DFT results

When H vacancy in C10H6N2O4 (P-1) (site 2i at 0.07 0.11 0.45) is calculated with r2SCAN+rVV10 with HSE06 band edges, the ZPL of the conduction-band-to-defect transition (initial charge state +1) is 2.09 eV, the lattice reorganization energy λ (e⁻ capture, initial q = +1) is 0.21 eV, the ⟨ħω⟩ (e⁻ capture, initial q = +1) is 125 meV, the classical energy barrier to non-radiative electron capture by the defect in charge state +1 is 4.11 eV, the photoluminescence peak energy for radiative recombination of a conduction-band electron with the defect in charge state +1 is 1.88 eV and the spectral width of the emission at T = 300 K (e⁻ capture, initial q = +1) is 0.39 eV.
We ran r2SCAN with HSE06 band edges on Ta on Mo's site in BaMo3O10 (P21/c) (site 4e at 0.33 0.65 0.63) (remark: further charges may be stable) and found that its ZPL of the conduction-band-to-defect transition (initial charge state 0) is 2.41 eV, its lattice reorganization energy λ (e⁻ capture, initial q = 0) is 1.14 eV, its ⟨ħω⟩ (e⁻ capture, initial q = 0) is 55 meV, its lower limit on the Huang–Rhys factor for electron capture by a center of charge 0 is 20.7, its classical energy barrier to non-radiative electron capture by the defect in charge state 0 is 0.35 eV and its photoluminescence peak energy for radiative recombination of a conduction-band electron with the defect in charge state 0 is 1.27 eV.
We ran r2SCAN with HSE06 band edges on the point defect H_i in Mg2 N3 V1 (Cmc2_1, no. 36) and found that its zero-phonon energy for hole capture at a centre of charge 0 is 2.44 eV, its relaxation energy for hole capture in charge state 0 is 0.46 eV, its average vibrational quantum for hole capture by a center of charge 0 is 94 meV, its lower bound on the Huang–Rhys factor S for hole capture in charge state 0 is 4.9, its classical hole capture barrier (q = 0) is 2.13 eV and its emission maximum assuming radiative hole capture by a center of charge 0 is 1.98 eV.
We ran r2SCAN with HSE06 band edges on the point defect V_O in Ba1 Hf1 O9 Si3 (P-6c2, no. 188) (Wyckoff position 6k (0.42, 0.28, 0.25)) and found that its ZPL of the conduction-band-to-defect transition (initial charge state +2) is 3.52 eV, its lattice reorganization energy λ (e⁻ capture, initial q = +2) is 2.17 eV, its ⟨ħω⟩ (e⁻ capture, initial q = +2) is 42 meV, its lower limit on the Huang–Rhys factor for electron capture by a center of charge +2 is 52.0, its classical energy barrier to non-radiative electron capture by the defect in charge state +2 is 0.21 eV and its photoluminescence peak energy for radiative recombination of a conduction-band electron with the defect in charge state +2 is 1.35 eV.